Relaxed structures from a DFT study of Zr on Ga's site in Ga3AlP4 (P-43m)

They can include metastable forms and reference structures, such as a clean host or a free molecule. Learned potentials proposed many of the starting structures, and made any amorphous part.

A periodic cell (Al6Ga17P24Zr, charge -3), relaxed in HSE06:
48
Lattice="-5.4595 -5.4595 5.4595 -5.4595 5.4595 5.4595 -5.4595 0 -10.9189" pbc="T T T"
P -6.817 -1.353 -9.543
P -9.573 -1.395 -6.788
P -6.944 1.278 -6.707
Ga -8.13 -2.749 -5.486
Al -5.463 -0.021 -5.447
Ga -8.25 2.723 -5.428
P -9.47 -4.13 -4.173
P -6.795 -1.393 -4.078
P -9.584 1.347 -4.062
Zr -10.951 -2.725 -2.696
Ga -8.151 0.008 -2.729
Ga -2.729 -0.006 -2.732
Ga -10.917 2.726 -2.726
P -12.251 1.34 -1.394
P -6.787 1.394 -1.375
P -9.552 4.11 -1.377
P -4.09 -1.351 -1.344
P -9.43 -1.301 -1.271
Ga -8.125 -2.728 0.035
Al -16.362 -0.003 0
Al -10.883 0.005 -0.006
Al -5.456 0.015 0.004
Ga -8.189 2.738 -0.021
P -9.535 -4.105 1.348
P -12.262 -1.386 1.325
P -6.823 4.107 1.347
P -6.79 -1.343 1.4
P -9.552 1.389 1.374
P -4.091 1.356 1.361
Ga -10.901 -2.725 2.69
Ga -13.62 -0.018 2.689
Ga -8.184 0.022 2.727
Ga -5.466 2.728 2.701
Ga -5.473 -2.728 2.763
Ga -2.764 -0.037 2.755
Ga -10.903 2.725 2.763
P -6.838 -4.11 4.103
P -9.583 -1.343 4.055
P -12.277 1.349 4.099
P -6.817 1.387 4.086
P -4.117 4.08 4.083
Ga -8.238 -2.728 5.407
Al -10.916 0.011 5.455
Al -5.476 0.005 5.46
Ga -8.179 2.738 5.474
P -6.935 -1.303 6.719
P -9.585 1.394 6.83
Ga -8.216 0.012 8.174

A periodic cell (Al6Ga17P24Zr, charge -2, net moment 3 μB), relaxed in HSE06 with forces of up to 0.14 eV/Å left:
48
Lattice="-5.4595 -5.4595 5.4595 -5.4595 5.4595 5.4595 -5.4595 0 -10.9189" pbc="T T T"
P -6.819 -1.355 -9.551
P -6.946 1.248 -6.706
Ga -8.152 -2.73 -5.475
Al -10.895 5.432 -5.481
Al -5.477 -0.034 -5.43
Ga -8.222 2.736 -5.439
P -9.45 -4.184 -4.194
P -6.82 -1.389 -4.055
P -9.574 1.371 -4.072
Zr -10.94 -2.803 -2.714
Ga -5.46 -2.736 -2.687
Ga -8.176 0.021 -2.714
Ga -2.727 0.009 -2.731
Ga -10.915 2.741 -2.726
P -6.837 -4.105 -1.356
P -12.259 1.367 -1.388
P -6.784 1.395 -1.374
P -9.552 4.109 -1.364
P -4.087 -1.355 -1.348
P -9.486 -1.3 -1.309
Ga -8.17 -2.703 0.014
Al -10.891 0.016 -0.01
Al -5.45 0.022 0.004
Ga -8.192 2.725 -0.013
P -9.542 -4.107 1.344
P -12.243 -1.388 1.336
P -6.825 4.106 1.343
P -6.806 -1.342 1.384
P -9.564 1.392 1.384
P -4.074 1.356 1.358
Ga -10.887 -2.732 2.704
Ga -13.612 -0.04 2.702
Ga -8.182 0.037 2.728
Ga -5.454 2.729 2.685
Ga -5.486 -2.731 2.752
Ga -2.769 -0.052 2.752
P -6.832 -4.105 4.113
P -4.131 -1.396 4.126
P -9.563 -1.342 4.07
P -6.803 1.395 4.075
P -4.098 4.075 4.06
Ga -8.203 -2.701 5.441
Al -10.919 0.021 5.453
Al -5.474 0.015 5.468
Ga -8.178 2.728 5.468
P -6.888 -1.292 6.76
P -9.585 1.396 6.83
Ga -8.201 0.023 8.169

A periodic cell (Al6Ga17P24Zr, charge +1), relaxed in DD-RSH-CAM:
48
Lattice="-5.4595 -5.4595 5.4595 -5.4595 5.4595 5.4595 -5.4595 0 -10.9189" pbc="T T T"
P -6.89 1.274 -6.751
Ga -8.15 -2.709 -5.489
Al -5.432 -0.032 -5.426
Ga -8.226 2.75 -5.429
P -9.493 -4.177 -4.161
P -6.811 -1.376 -4.081
P -9.566 1.36 -4.089
P -4.09 1.355 -4.09
Ga -8.136 0.044 -2.75
Zr -10.922 -2.707 -2.72
Ga -2.727 -0.015 -2.73
Ga -10.917 2.737 -2.729
P -4.093 -1.36 -1.353
P -12.268 1.361 -1.369
P -6.796 1.376 -1.355
P -9.554 4.088 -1.356
P -9.469 -1.275 -1.274
Ga -8.143 -2.757 0.045
Al -10.925 0.042 0.041
Al -5.453 -0.005 -0.003
Ga -8.183 2.725 0.002
P -12.263 -1.374 1.355
P -6.806 -1.35 1.374
P -9.548 1.379 1.381
P -4.102 1.358 1.357
P -6.821 4.099 1.353
Ga -10.904 -2.73 2.726
Ga -5.468 -2.732 2.732
Ga -8.186 0 2.729
Ga -2.766 -0.045 2.699
Ga -5.467 2.731 2.707
Ga -13.61 -0.041 2.759
Ga -10.905 2.73 2.751
P -6.824 -4.104 4.089
P -4.113 -1.376 4.106
P -9.566 -1.349 4.085
P -12.27 1.358 4.101
P -6.823 1.379 4.078
P -4.105 4.086 4.082
Ga -8.23 -2.757 5.412
Al -5.449 0.042 5.42
Al -5.484 5.43 5.428
Al -10.921 -0.005 5.463
Ga -8.189 2.724 5.455
P -6.902 -1.279 6.734
P -9.575 1.375 6.813
P -6.82 4.087 6.816
Ga -8.236 0.044 8.208

A periodic cell (Al6Ga17P24Zr, net moment 1 μB), relaxed in DD-RSH-CAM:
48
Lattice="-5.4595 -5.4595 5.4595 -5.4595 5.4595 5.4595 -5.4595 0 -10.9189" pbc="T T T"
P -6.903 1.256 -6.753
Ga -8.161 -2.733 -5.472
Al -5.444 -0.029 -5.442
Ga -8.215 2.726 -5.445
P -9.477 -4.197 -4.158
P -6.809 -1.373 -4.085
P -9.565 1.361 -4.087
Zr -10.922 -2.711 -2.724
Ga -5.455 -2.729 -2.711
Ga -2.727 -0.011 -2.73
Ga -8.128 0.05 -2.735
Ga -10.917 2.732 -2.729
P -4.098 -1.358 -1.355
P -12.27 1.361 -1.371
P -6.776 1.396 -1.362
P -9.547 4.09 -1.364
P -9.448 -1.259 -1.291
Ga -8.15 -2.736 0.019
Al -10.907 0.03 0.017
Al -5.454 0.003 0
Ga -8.181 2.729 -0.003
P -12.242 -1.392 1.335
P -9.538 -4.108 1.352
P -6.812 -1.348 1.374
P -4.098 1.348 1.365
P -9.552 1.383 1.377
P -6.815 4.101 1.355
Ga -10.883 -2.727 2.711
Ga -5.49 -2.728 2.748
Ga -13.601 -0.054 2.718
Ga -2.774 -0.057 2.741
Ga -8.187 0.009 2.729
Ga -5.458 2.731 2.711
P -6.834 -4.108 4.107
P -4.134 -1.393 4.126
P -9.562 -1.347 4.085
P -12.274 1.349 4.094
P -6.82 1.383 4.081
P -4.106 4.088 4.086
Ga -8.222 -2.736 5.438
Al -5.467 0.03 5.443
Al -5.471 5.432 5.444
Al -10.921 0.003 5.46
Ga -8.192 2.729 5.46
P -6.925 -1.26 6.75
P -9.596 1.396 6.82
P -6.827 4.089 6.824
Ga -8.245 0.051 8.192

A periodic cell (Al6Ga17P24Zr, charge -1, net moment 2 μB), relaxed in DD-RSH-CAM:
48
Lattice="-5.4595 -5.4595 5.4595 -5.4595 5.4595 5.4595 -5.4595 0 -10.9189" pbc="T T T"
P -6.815 -1.359 -9.554
P -9.576 -1.387 -6.792
P -6.905 1.269 -6.732
Ga -8.152 -2.751 -5.476
Al -5.472 -0.03 -5.436
Ga -8.224 2.709 -5.442
P -9.478 -4.178 -4.176
P -6.813 -1.386 -4.072
P -4.083 1.347 -4.106
P -9.576 1.352 -4.077
Zr -10.926 -2.715 -2.722
Ga -5.461 -2.728 -2.694
Ga -8.154 0.024 -2.72
Ga -2.728 -0.008 -2.73
Ga -10.918 2.728 -2.729
P -12.259 1.351 -1.38
P -6.784 1.389 -1.363
P -9.557 4.101 -1.365
P -4.096 -1.356 -1.345
P -9.457 -1.274 -1.268
Ga -8.154 -2.721 0.029
Al -10.896 0.026 0.018
Al -5.453 0.007 0.007
Ga -8.19 2.733 -0.011
P -12.258 -1.385 1.333
P -6.818 4.102 1.347
P -6.8 -1.349 1.39
P -9.558 1.394 1.386
P -4.086 1.351 1.356
Ga -10.9 -2.727 2.698
Ga -13.621 -0.034 2.704
Ga -8.187 0.015 2.729
Ga -5.45 2.732 2.696
Ga -5.474 -2.728 2.759
Ga -2.755 -0.038 2.754
P -6.831 -4.113 4.104
P -9.575 -1.349 4.069
P -12.285 1.35 4.105
P -6.814 1.393 4.072
P -4.1 4.078 4.074
Ga -8.218 -2.72 5.425
Al -5.475 0.027 5.44
Al -5.442 5.435 5.44
Al -10.921 0.006 5.454
Ga -8.181 2.733 5.468
P -6.915 -1.273 6.723
P -9.589 1.39 6.821
Ga -8.219 0.026 8.175

A periodic cell (Al6Ga17P24Zr, charge -3), relaxed in DD-RSH-CAM:
48
Lattice="-5.4595 -5.4595 5.4595 -5.4595 5.4595 5.4595 -5.4595 0 -10.9189" pbc="T T T"
P -6.81 -1.35 -9.549
P -9.575 -1.398 -6.787
P -6.959 1.28 -6.698
Ga -8.12 -2.742 -5.497
Al -5.443 -0.014 -5.462
Al -10.905 -5.426 -5.43
Al -10.919 -0.015 -5.445
Ga -8.259 2.751 -5.424
P -9.496 -4.051 -4.14
P -6.779 -1.384 -4.103
P -9.581 1.346 -4.066
Ga -8.138 0.005 -2.751
Ga -2.73 -0.015 -2.729
Ga -10.916 2.725 -2.726
Zr -10.983 -2.719 -2.641
P -12.248 1.323 -1.4
P -6.787 1.393 -1.373
P -9.545 4.114 -1.384
P -4.1 -1.354 -1.342
P -9.41 -1.322 -1.289
Ga -8.105 -2.752 0.038
Al -10.886 -0.019 -0.034
Al -5.458 0.016 0
Ga -8.19 2.738 -0.021
P -12.26 -1.375 1.32
P -9.531 -4.107 1.35
P -6.792 -1.334 1.395
P -9.561 1.371 1.354
P -4.107 1.353 1.36
P -6.819 4.098 1.354
Ga -10.9 -2.722 2.691
Ga -13.631 0.002 2.677
Ga -8.188 0.026 2.727
Ga -2.767 -0.046 2.741
Ga -5.461 2.73 2.722
Ga -5.476 -2.728 2.755
Ga -10.901 2.721 2.75
P -6.838 -4.114 4.099
P -9.589 -1.338 4.063
P -12.261 1.338 4.098
P -6.812 1.369 4.102
P -4.131 4.11 4.11
Ga -8.248 -2.748 5.398
Al -10.918 0.008 5.463
Ga -8.178 2.74 5.472
P -6.923 -1.335 6.726
P -9.586 1.393 6.826
Ga -8.216 0.002 8.172

A periodic cell (Al6Ga17P24Zr, charge -3), relaxed in DD-RSH-CAM with forces of up to 0.11 eV/Å left:
48
Lattice="-5.4595 -5.4595 5.4595 -5.4595 5.4595 5.4595 -5.4595 0 -10.9189" pbc="T T T"
P -6.812 -1.348 -9.545
P -9.572 -1.39 -6.785
P -6.949 1.266 -6.694
Al -10.906 -5.451 -5.454
Ga -8.127 -2.748 -5.488
Al -5.453 -0.023 -5.448
Ga -8.255 2.729 -5.425
P -9.483 -4.111 -4.166
P -6.785 -1.391 -4.085
P -9.591 1.343 -4.064
Zr -10.966 -2.726 -2.679
Ga -8.148 0.006 -2.74
Ga -2.732 -0.011 -2.733
Ga -10.92 2.724 -2.722
P -12.249 1.328 -1.386
P -6.782 1.388 -1.378
P -9.551 4.115 -1.38
P -9.43 -1.301 -1.274
P -4.093 -1.349 -1.338
Ga -8.12 -2.732 0.034
Al -10.876 0.005 -0.008
Al -5.458 0.014 0.003
Ga -8.186 2.737 -0.027
P -9.536 -4.105 1.345
P -12.262 -1.375 1.313
P -6.822 4.104 1.347
P -6.784 -1.342 1.397
P -9.549 1.392 1.372
P -4.098 1.354 1.357
Ga -10.904 -2.72 2.686
Ga -13.621 -0.009 2.685
Ga -8.184 0.019 2.724
Ga -2.766 -0.039 2.747
Ga -5.463 2.731 2.708
Ga -5.472 -2.729 2.764
Ga -10.903 2.723 2.766
P -6.84 -4.114 4.102
P -9.587 -1.343 4.058
P -12.27 1.342 4.109
P -6.818 1.382 4.088
P -4.119 4.093 4.093
Ga -8.239 -2.733 5.404
Al -10.915 0.004 5.458
Al -5.473 0.002 5.458
Ga -8.177 2.739 5.474
P -6.928 -1.307 6.718
P -9.588 1.392 6.825
Ga -8.216 0.012 8.171

A periodic cell (Al6Ga17P24Zr, charge -2, net moment 3 μB), relaxed in DD-RSH-CAM:
48
Lattice="-5.4595 -5.4595 5.4595 -5.4595 5.4595 5.4595 -5.4595 0 -10.9189" pbc="T T T"
P -6.938 1.244 -6.7
Ga -8.154 -2.729 -5.477
Al -5.472 -0.037 -5.427
Ga -8.221 2.735 -5.438
P -9.455 -4.192 -4.201
P -6.82 -1.384 -4.061
P -9.577 1.367 -4.073
P -4.085 1.352 -4.113
Zr -10.938 -2.799 -2.716
Ga -5.461 -2.736 -2.692
Ga -8.175 0.022 -2.714
Ga -2.727 0.006 -2.731
Ga -10.917 2.743 -2.727
P -12.256 1.363 -1.383
P -6.784 1.39 -1.366
P -9.554 4.107 -1.359
P -4.094 -1.353 -1.348
P -9.489 -1.294 -1.302
Ga -8.168 -2.705 0.015
Al -10.894 0.02 -0.005
Al -5.449 0.02 0.005
Ga -8.188 2.727 -0.009
P -12.244 -1.382 1.333
P -6.816 4.108 1.346
P -1.36 -1.354 1.362
P -6.802 -1.34 1.382
P -9.564 1.39 1.381
P -4.079 1.353 1.356
Ga -10.892 -2.732 2.705
Ga -13.614 -0.041 2.705
Ga -8.183 0.035 2.728
Ga -5.45 2.728 2.691
Ga -5.483 -2.733 2.751
Ga -2.767 -0.051 2.752
P -6.831 -4.107 4.111
P -4.133 -1.389 4.129
P -9.568 -1.339 4.072
P -12.291 1.353 4.106
P -6.803 1.39 4.076
P -4.095 4.082 4.065
Ga -8.205 -2.703 5.439
Al -5.441 5.43 5.434
Al -10.92 0.019 5.452
Al -5.472 0.021 5.464
Ga -8.18 2.728 5.463
P -6.884 -1.286 6.752
P -9.588 1.391 6.822
Ga -8.2 0.025 8.169
